DFT results

r2SCAN predicts that a 2D slab of WMo2ReS8 (uniaxial strain of +2% parallel to the shortest primitive vector) has a lattice constant a of 3.306 Å, a lattice constant b of 10.97 Å, a mean distance to the nearest neighbour of 2.390 Å, a height between the outermost atoms of 3.072 Å, a shortest distance from S to its first shell of neighbours of 2.374 Å and a longest distance from S to its first shell of neighbours of 2.427 Å.
r2SCAN gives Ta<sub>4</sub>Cr<sub>3</sub>C<sub>7</sub> in R3 (uud state) (remark: doubtful) a volume of 10.5 Å³/atom.
HSE06 gives NiWP2 in P63/mmc a calculated band gap of 0.00 eV.
HSE12s gives MoZn<sub>12</sub> in Im-3 a calculated band gap of 0.00 eV.